{"formula": "initially bare TiN(100), after adding 8.4 Cl per nm²", "case": "one impact of a neutral 25 eV Ar atom, perpendicular impact on a slab at 0 K, lateral offsets of 1.36 Å from Cl lying 2.2 Å above the uppermost host atom and 1.01 Å from N lying 0.3 Å below it, depth positive below that atom", "xc": "r²SCAN molecular dynamics", "remark": "one trajectory, not a mean", "kinetic energy of the substrate at t = 192.8 fs [eV]": 9.09, "kinetic energy of the substrate at t = 234.9 fs [eV]": 7.89}
{"formula": "otherwise clean In0.25Ga0.75N(10-10)", "case": "reaction NH3(g) + CH3* → NH2* + CH4(g) (exchange with a surface group; the molecule's H atom bonds to the surface group's C atom, and the rest of the molecule stays on the surface) at a surface Ga atom, a neighbouring N bears H, 1.39 nm² cell", "xc": "ωB97M-V//r²SCAN+rVV10", "remark": "not checked against measurements; a higher saddle may lie on the way; one random arrangement of the alloy; the barrier may be largely the molecule's release from another site; the saddle covers only a later part of the step; the saddle covers only part of the step", "reverse barrier from the adsorbed products [eV]": 0.81}
{"formula": "C", "sg": "Fd-3m", "case": "Na on C's site, net spin 2 μB at charge +1 and 3 μB at charge 0, in a metastable form at charge +1", "xc": "HSE06", "remark": "may be a broken-symmetry spin state; such energies were too low in their lab check", "vertical emission energy for radiative capture of an electron by the defect in charge state +1 [eV]": 3.80, "vertical optical ionization energy, electron to the conduction band, initial charge state 0 [eV]": 3.92, "vertical transition energy for radiative hole capture, initial charge state 0 [eV]": 1.38, "vertical excitation energy from the VBM to the defect level, initial charge state +1 [eV]": 1.49}
{"formula": "an O vacancy in amorphous In-Nb oxide (In:Nb = 5:1)", "case": "mean over sites", "xc": "r2SCAN", "remark": "a learned potential made the glass; not checked against measurements; the RPA puts such levels lower in energy; single trapped electrons weren't searched, and may be lower in hybrids; some of its traps are shallow in r2SCAN, and may ionise in a larger cell; at some sites another trap is over 1 eV lower", "(+2/0) defect level below the bottom of the conduction band [eV]": -0.44, "E_C − ε(+2/0) after any downhill hop in each charge state [eV]": -0.47}
{"formula": "transition state of the gas-phase ligand exchange Ru(CH2CHCH2)2(cod) + Si2H6 → RuH(CH2CHCH2)(cod) + CH2CHCH2SiH2SiH3", "case": "singlet path; cod: 1,5-cyclooctadiene", "xc": "ωB97X-D3(BJ)", "imag. freq. (abs. value) [cm-1]": 236, "length of the extra ruthenium-silicon bond connecting the two reaction partners [Å]": 2.57, "Ru-Si Mayer bond order (extra bond between the reactants)": 0.42, "Hirshfeld fragment charge (first reactant) [e]": 0.18}
{"formula": "monoclinic ZrO2", "sg": "P21/c", "case": "F on O's site next to Y on Zr's site, charge +1, spin 1/2, on the O site with 3 Zr at a mean 2.09 Å, about C1 symmetry, nucleus: Zr with 7 O at 2.06 to 2.27 Å, 4.3 Å from the atom with the most spin", "xc": "PBEsol on HSE06 geometries", "remark": "the isotropic part is numerically unsure by about 3 MHz; the isotropic part lacks core polarization", "isotropic hyperfine parameter a for zirconium-91 [MHz]": -1.64}
{"formula": "outward diffusion of F at the Cu(100) surface", "case": "the most weakly bound atom of an adsorbed layer of 5.1 F atoms/nm² (3 per cell), with the others left on the surface, from its most stable site 2.15 to 4.3 Å deep to that on the surface", "xc": "BEEF-vdW on rescaled rev-vdW-DF2 geometries", "remark": "not checked against measurements; metastable, as a structure with another adatom moved lies lower; a lower route may have been missed; a lower minimum on the inner side makes the barrier from there higher; the saddle leads to a state with another adatom moved", "overall activation barrier E_a (not ZPE-corrected) [eV]": 0.20}
{"formula": "hexagonal WC", "sg": "P-6m2", "case": "Pt dissolved, element-rich limits at μ_i = μ_i(pure element) or where a vacancy formation energy reaches zero, other compounds neglected", "xc": "r2SCAN", "remark": "this method missed its lab check; this route is in doubt", "equilibrium E_a for C-vacancy-assisted diffusion from the ground-state site, W-rich [eV]": 9.65, "Q (V_C mechanism, equilibrium, C-rich, from the most stable site) [eV]": 11.03}
{"formula": "corundum (Al2O3)", "case": "Si–La defect pair (SiAl–LaAl), charge 0, spin 1/2, about C1 symmetry, nucleus: O with 3 Al at 1.81 to 2.01 Å, 2.35 Å from the atom with the most spin", "xc": "r²SCAN on HSE06 geometries", "remark": "this charge is never the stable one", "nuclear quadrupole coupling constant of ¹⁷O [MHz]": 1.95, "spin-up minus spin-down electron count in the atom's Voronoi cell [electrons]": 0.091}
{"formula": "wurtzite GaN", "sg": "P63mc", "case": "Mg–Cd defect pair (MgGa–CdGa), charge 0, spin 1, about Cs symmetry, nucleus: Ga with 4 N at 1.92 to 1.95 Å, 3.82 Å from the atom with the most spin, mean of 2 alike", "xc": "r²SCAN on HSE06 geometries", "e²qQ/h for ⁶⁹Ga [MHz]": -5.41, "spin-up minus spin-down electron count in the atom's Voronoi cell [electrons]": 0.000}
{"formula": "a-GaZnO (Ga:Zn = 2:1)", "case": "O atom (bonded to 2 Ga and 1 Zn at 1.80 to 2.01 Å), melt-quench model no. 6, without defects", "xc": "HSE06 on r²SCAN geometries", "remark": "such values missed their lab check; a learned potential made the glass", "oxygen-17 quadrupolar coupling C_Q [MHz]": 6.06}
{"formula": "a single W adatom on Ru(0001) with Zr in a quarter of its top layer", "xc": "transition-state theory on r²SCAN+rVV10", "remark": "not checked against measurements; the added element's arrangement is assumed", "hop frequency per pathway in the easiest direction at 25 °C [s⁻¹]": 5.8e-30, "hop frequency per pathway in the easiest direction at 100 °C [s⁻¹]": 1.5e-21, "hop frequency per pathway in the easiest direction at 250 °C [s⁻¹]": 5.6e-12, "hop frequency per pathway in the easiest direction at 400 °C [s⁻¹]": 1.1e-06}